Simulation summary

Compound; Case; Functional; Remark; Result
antipolar orthorhombic (Pbca) Hf0.5Zr0.5O2 with Al on 6.25% of the cation sites, Y on 6.25% of the cation sites and compensating vacancies on 3.12% of the O sites; stress-free, one quasi-random Hf14Zr14Al2Y2O62 cell; HSE06 on r2SCAN+rVV10 geometries; not checked against measurements; theoretical band gap (counting any defect levels) 5.42 eV
Pca2_1 ZrO2 (010) slab in vacuum (6 cation layers); polar axis c, with 4 H2O taken up on each face per 27 Å² cell; HSE06 on r2SCAN+rVV10 geometries; "not checked against measurements; some molecules are loosely bound and turn easily; sensitive to the arrangement of H; the k-mesh can miss a band edge"; "ionisation energy (face with the higher vacuum level) 8.58 eV; ionisation energy (face with the lower vacuum level) 7.04 eV; electron affinity (face with the higher vacuum level) 3.00 eV; electron affinity (face with the lower vacuum level) 1.46 eV; theoretical band gap (counting any surface states) 5.58 eV"
AlN(10-10) (clean surface); "C atom (in C5H7O2; bonded to O and 2 C, and to N of the surface) of reacted acetylacetone (enol) (split into C5H7O2 (on Al and N) and H (on N)), coverage 1.08 per nm²"; PBEsol ΔSCF on r2SCAN+rVV10 geometries; "its lab check passed, but had no case like this; other products may be lower"; core-level C 1s binding energy (from the vacuum level of the adsorbate-free surface, calibrated to one measured line) 291.64 eV
dissociation of adsorbed C2H6 into 2 adsorbed CH3 on the Al/Ir-terminated IrAl(110) surface; -; harmonic transition-state theory on optB88-vdW//rev-vdW-DF2; the same calculation in rev-vdW-DF2 missed its lab check on barriers; "log10 of the forward rate constant in s⁻¹ (200 °C) -19.2; log10 of the forward rate constant in s⁻¹ (300 °C) -13.9; log10 of the forward rate constant in s⁻¹ (400 °C) -10.2; log10 of the backward rate constant in s⁻¹ (300 °C, per site at unit coverages) -10.8; log10 of the reaction probability per collision from the gas (300 °C) -25.5"